Simulation summary

splitting of the Si–N linkage of SiF3-NHSiH3 (a molecular model of silicon nitride) by a pair of HF molecules in aqueous media, associative mechanism, 3 additional explicit waters, preformed etchant complex at 1 mol/L by DLPNO-CCSD(T)/CBS//B3LYP-D4 plus ωB97M-V/SMD solvation (remark: this method missed its lab check) → Gibbs energy of the reactant complex relative to the separated reactants (25 °C) 33.7 kJ/mol, Gibbs energy of the first transition state relative to the separated reactants (Si-F forms and H transfer, 25 °C) 38.9 kJ/mol, Gibbs energy of the first intermediate relative to the separated reactants (adduct, 25 °C) 16.2 kJ/mol, Gibbs energy of the second intermediate relative to the separated reactants (adduct, 25 °C) -19.4 kJ/mol, Gibbs energy of the third transition state relative to the separated reactants (Si-F forms and H transfer, 25 °C) -7.2 kJ/mol, Gibbs energy of the third intermediate relative to the separated reactants (adduct, 25 °C) -60.1 kJ/mol
β-Si3N4, P_Si–H_i center, charge +1, spin 1/2, about C1 symmetry, nucleus: N with 3 Si at 1.73 to 1.75 Å, 2.75 Å from the atom with the most spin by HSE (remark: this charge is never the stable one) → isotropic ¹⁴N hyperfine coupling a 0.77 MHz, axial ¹⁴N hyperfine coupling b (A∥ = a + 2b) 0.83 MHz, quadrupole coupling eQVzz/h of ¹⁴N -2.37 MHz, field-gradient asymmetry η 0.09, net spin on the atom (in its Voronoi cell) 0.011 electrons, net p spin on the atom (in its PAW sphere) 0.008 electrons
Al(CH3)3Cl_ads on molybdenum (111) by optB88-vdW//rev-vdW-DF2 (remark: the same calculation in rev-vdW-DF2 missed its lab check; some starts fell apart, so it may be short-lived) → formation energy (against Al(s), CH4(g), HCl(g) and H2(g)) -1.82 eV
Al(CH3CH(CH2)CH3)Cl* → Al(CH3CH(CH2)CH3)* + Cl* on Al-terminated RuAl(100) by RPBE//rev-vdW-DF2 → activation barrier from the adsorbed reactant 0.45 eV
gas-phase reaction Mg(NiPr2)2 → Mg(NHiPr)(NiPr2) + propene by ωB97M(2)//PBE0-D3(BJ) (remark: not checked against measurements) → reaction enthalpy at 298 K 80.7 kJ/mol
orthorhombic YSi [Cmcm, no. 63], v_Si by r2SCAN + transition-state theory with r2SCAN vibrations (remark: this method missed its lab check on diffusion in compounds; uses lower magnetic states in which it wasn't relaxed) → log10 of the defect's own diffusion coefficient in cm²/s at 300 °C (along c) -10.3
the reaction NH3* → NH2* + H* on Ir(111) precovered with 3.1 acac per nm², 1.61 nm² cell, acac: acetylacetonate by r2SCAN+rVV10//rev-vdW-DF2 (remark: the same calculation in rev-vdW-DF2 missed its lab check on clean surfaces' barriers; the layer rearranges into a lower form than its reference; the layer has a lower arrangement that the search missed; the search may have missed a lower arrangement of the layer) → reverse activation barrier from the separately adsorbed products 0.61 eV
the reaction SiI* → I* + Si* on Si-terminated TiSi(210) (axes b < c < a) by rev-vdW-DF2 (remark: not checked against measurements) → reaction energy (each species adsorbed separately) -0.21 eV
the third intermediate in the aqueous cleavage of the Si-O bond of Si(OH)F2-OSi(OH)3 (a cluster model of SiO2) by HF2⁻ with NH4⁺, 3 further explicit waters, etchant at 1 mol/L, its parts already together, associative path; at this point: adduct by ωB97M-V/SMD//B3LYP-D4 → Si-O Wiberg bond order (bond to the leaving group) 0.34, intrinsic atomic orbital charge on the central Si 1.98 e, intrinsic atomic orbital charge on the leaving O -0.85 e
YRe2 [P63/mmc], r2SCAN structure by r2SCAN + spin-orbit coupling + Boltzmann transport with a constant relaxation time (remark: the same calculation in r2SCAN missed its lab check on Hall coefficients for a constant mean free path; the mean Hall coefficient's sign depends on the scattering that is assumed) → ordinary weak-field Hall coefficient at 295 K (negative if electron-like) (field along a) 2.14 ×10⁻¹⁰ m³/C, ordinary weak-field Hall coefficient at 295 K (negative if electron-like) (field along c) 6.77 ×10⁻¹⁰ m³/C, ordinary weak-field Hall coefficient at 295 K (negative if electron-like) (averaged over directions) 3.68 ×10⁻¹⁰ m³/C
an isolated pair of neutral Ag and Te atoms, lowest electronic state found, classical scattering by the repulsive part of the potential, by centre-of-mass energy by scalar-relativistic Hartree-Fock (remark: not checked against measurements) → momentum-transfer cross section (at 100 eV) 5.45 Å², momentum-transfer cross section (at 300 eV) 3.59 Å², momentum-transfer cross section (at 1000 eV) 2.02 Å², momentum-transfer cross section (at 3000 eV) 1.10 Å²
(100) surface of silicon, initially bare with p(2×2) buckled dimers, after addition of 10.2 chlorine atoms per square nanometer, one impact of a neutral 25 eV Ar atom, incident along the normal, aimed at a point 0.1 Å from the middle of the widest gap between the top atoms, on a line that passes 0.29 Å from Cl 1.1 Å below the top and 0.60 Å from Si 3.0 Å below the top, slab at 0 K by r2SCAN molecular dynamics (remark: not checked against measurements; one trajectory, not a mean) → kinetic energy of the reflected Ar 0.60 eV, share of its energy that the reflected Ar keeps 2.4 %, exit angle of the reflected Ar (from the normal) 40 degrees, scattering angle of the reflected Ar (from its incident direction) 140 degrees
α-cristobalite SiO2(101) with 4.9 Q³ silanols/nm², N atom (in C6H19N3OTa; bonded to 2 C and Ta; N-C 1.46 Å, N-Ta 1.98 Å; one of 2 alike) of the adsorbed product of the step O-Ta(NMe2)4* + H2O → O-Ta(NMe2)3(OH)* + HNMe2 (earlier: Ta(NMe2)5 binds at O-H and loses NMe2 as HNMe2), at a coverage of 0.61/nm² by HSE06 ΔSCF on r2SCAN+rVV10 geometries (remark: not checked against measurements; the product may have lower forms) → core-level N 1s binding-energy shift (relative to N bonded to 2 C and Ta in gaseous Ta(NMe2)5, the mean over its unlike such atoms) 1.17 eV
gas-phase dissociative ionization e⁻ + HNEtMe → C2H5⁺ + NHMe + 2 e⁻, parent molecule: ethylmethylamine by PBE0-D3(BJ)//ωB97X-D3(BJ) → thermochemical threshold energy at 0 K 11.47 eV
cubic CoSi2 [Fm-3m, no. 225], freestanding 0.61-nm-thick (111)-oriented thin film, 6 atomic layers, Si termination top and bottom, bulk-truncated d_12(Si–Co) = 0.77 Å, ordered H adatoms (8.2 nm⁻²) on the top face only by PBEsol on rescaled r2SCAN geometries → density of states at the Fermi level (per atom of the conductor) 0.215 states/(eV atom)
C54 TiSi2(001) with a flat, clean surface, 157 Å² surface cell, with a the shortest axis and c the longest by LAK + Boltzmann transport (remark: the same calculation in r2SCAN missed its lab check on pure metals; the bare face reconstructs in this cell) → diffuseness 1 - p of electron scattering (share of drift momentum lost, 0 if specular) 0.267, added resistivity times thickness per surface of a thick film (averaged over current directions) 4.37 μΩ cm nm, added resistivity times thickness per surface of a thick film (current along [100]) 2.47 μΩ cm nm, added resistivity times thickness per surface of a thick film (current along [010]) 6.32 μΩ cm nm, diffuseness 1 - p of electron scattering (share of drift momentum lost, 0 if specular) (before relaxation) 0.092, added resistivity times thickness per surface of a thick film (if it were fully diffuse) 16.36 μΩ cm nm
Pbcn-phase HfO2 with Si substituting 6.25% of the cations, cell and ions relaxed to zero stress, single Hf30Si2O64 SQS cell by r2SCAN+rVV10 (remark: not checked against measurements) → shortest edge of the pseudocubic cell 4.874 Å, middle edge of the pseudocubic cell 5.137 Å, longest edge of the pseudocubic cell 5.624 Å
t-Hf0.5Zr0.5O2 (001) slab in vacuum (P42/nmc, 4 cation layers), indexed on a 3.6 × 3.6 × 5.2 Å cell, Hf and Zr in alternate planes, in-plane lattice relaxed, with areas as cut, bare by r2SCAN+rVV10 (remark: not checked against measurements; the film left that phase as it relaxed, and what it became depends on the search) → mean bond length of O bound to 2 cations (at the surface) 1.97 Å, mean Bader charge of O bound to 2 cations (at the surface) -1.24 e, mean bond length of O bound to 4 cations (at the surface) 2.21 Å, mean Bader charge of O bound to 4 cations (at the surface) -1.37 e
amorphous Ga2O3, Ga atom (bonded to 6 O; to 5 O without the defect; 3.41 Å from the defect) at an O vacancy holding one H (charge +1; as H on metal; the missing O was bonded to 3 Ga; nearest metals Ga at 1.7 Å, Ga at 1.8 Å, Ga at 2.4 Å, Ga at 3.0 Å and Ga at 3.1 Å) by r²SCAN (remark: such values missed their lab check; a learned potential made the glass; includes a lasting rearrangement of the glass) → quadrupole coupling C_Q of ⁷¹Ga 14.7 MHz, field-gradient asymmetry η 0.62
H2O adsorbate on the Ni/Si-terminated NiSi(111) facet by optB88-vdW//rev-vdW-DF2 (remark: the same calculation in rev-vdW-DF2 missed its lab check) → adsorption energy (negative if bound) -0.56 eV
orthorhombic (Pca2_1) Hf0.5Zr0.5O2(001) ferroelectric capacitor with Ti-terminated TiN(111) electrodes at zero bias, cation-ordered alloy, 8 cation planes thick, rocksalt TiN coherently strained to the film, sharp interfaces, no domain walls, P with respect to cubic fluorite, fluorine excess of 1/2 per outermost cation at the upper interface, P toward that interface by TASK on r2SCAN+rVV10 geometries (remark: not checked against measurements; sensitive to spin; the reference film became distorted at an interface) → shift of the top interface's electron barrier from the stoichiometric interface's 0.32 eV
N(CH3)2(a) → CH3NCH2(a) + H(a) on IrAl(110)-Al/Ir by harmonic transition-state theory on rev-vdW-DF2 (remark: this method missed its lab check on barriers) → log10 of the forward rate constant in s⁻¹ (200 °C) 9.7, log10 of the forward rate constant in s⁻¹ (300 °C) 10.3, log10 of the forward rate constant in s⁻¹ (400 °C) 10.7, log10 of the backward rate constant in s⁻¹ (300 °C, per site at unit coverages) 4.4
wurtzite GaN [P63mc, no. 186], Mn_Ga–v_Ga center, spin magnetic moments of 1 and 2 μB in charge states +2 and +1, respectively by DD-r2SCAN (remark: the spin is unsure; may be a broken-symmetry spin state) → mass-weighted displacement ΔQ between the charge states (+2/+1) 1.97 amu^½ Å, largest displacement of an atom between the charge states (+2/+1) 0.18 Å
a-WO3 with 4.1 OH/nm² (W native oxide model), reaction O-H* + Si(nPr)(OMe)3 → O-Si(nPr)(OMe)2* + MeOH (Si(nPr)(OMe)3 = trimethoxy(propyl)silane), 10 Pa gas pressure, 1.46 nm² cell by transition-state theory on r2SCAN+rVV10 (remark: not checked against measurements; an upper limit; one patch of a glass that a learned potential made) → Arrhenius activation energy of desorption of the gaseous product (250 °C) 0.86 eV, log10 of the prefactor of desorption of the gaseous product in s⁻¹ (250 °C) 17.6, log10 of the rate constant of desorption of the gaseous product in s⁻¹ (250 °C) 9.3
clean NiAl(110) surface, surface Al atom (bonded to 6 Ni and 2 Al, and to O of the adsorbate; 0.4 Å above the adsorbate-free surface's top heavy atom) beside intact adsorbed SiMe3(OMe), at a coverage of 1.08/nm² by PBEsol ΔSCF on r2SCAN+rVV10 geometries (remark: its lab check passed, but had no case like this; its calibration, in a metal, may not carry over) → core-level Al 2p3/2 binding energy (from the Fermi level, calibrated to one measured line) 72.91 eV
4H-SiC [P63mc, no. 186], Mg_Si–v_C center, at the h site of C and the k site of Si, spin moment 0 μB in charge state 0 and 1 μB in charge state -1 by DD-r2SCAN (remark: such values missed their lab check) → emission width at 0 K (electron capture at charge 0) 0.36 eV, emission width at 0 K (hole capture at charge -1) 0.39 eV
SiCl2CH3 on the Ru/Si-terminated CsCl-type RuSi(110) surface by optB88-vdW//rev-vdW-DF2 (remark: the same calculation in rev-vdW-DF2 missed its lab check) → formation energy (against CH4(g), SiH4(g), HCl(g) and H2(g)) -2.96 eV
CH3C(CH2)C(CH3)CHO_ads on ruthenium (10-15) by r2SCAN+rVV10//rev-vdW-DF2 (remark: the same calculation in rev-vdW-DF2 missed its lab check) → formation energy (against CH4(g), H2O(g) and H2(g)) 3.38 eV
gaseous Co(CO)(NO)(PF3)⁺, doublet, cation of: carbonyl(nitrosyl)(trifluorophosphine)cobalt by ωB97X-D3(BJ) → zero-point energy 0.698 eV
W(110) with 0.9×10¹⁴ cm⁻² Br adsorbed on the terrace, etch step *WBr + *Br → WBr2(g) (the W is an adatom, and takes Br from the terrace), 1.13 nm^2 surface supercell by r2SCAN+rVV10 (remark: the initial surface has a lower form; the open-shell product is less sure) → zero-point correction to the reaction energy (to the separated products) -0.04 eV
tetragonal Al2Cu [I4/mcm, no. 140], V_Cu–B complex, B coordinated by 2 Cu and 8 Al by r²SCAN → shortest B-Cu distance 2.28 Å, shortest B-Al distance 2.52 Å, distance of B from the nearest ideal Cu site (a vacated one) 0.00 Å
gas-phase reaction Sn(OEt)4 + NH3 → Sn(NH2)(OEt)3 + EtOH by transition-state theory on CCSD(T)//PBE0-D3(BJ) (remark: not checked against measurements; the saddle lies below the separated products; the barrier from the reactants' complex may be much higher) → log10 of the rate per molecule in s⁻¹ under 100 Pa of the co-reactant (200 °C) 0.5, log10 of the rate per molecule in s⁻¹ under 100 Pa of the co-reactant (300 °C) 0.8, log10 of the rate per molecule in s⁻¹ under 100 Pa of the co-reactant (400 °C) 1.1